First-principles data

With r²SCAN+D3(BJ), we obtain for monoclinic Sn2Pt2SbS7 (Cm, No. 8) (close dopant pair) a shortest distance between the two Sb atoms of 2.872 Å.

With PBEsol, we obtain for Pb7SbS8 (Cm) (close pair) a shortest distance between the two Sb atoms of 4.229 Å.

Calculations on monoclinic bismuth antimonide Bi7Sb (C2/m, No. 12) (close dopant pair) with r2SCAN yield a shortest distance between the two Sb atoms of 2.921 Å.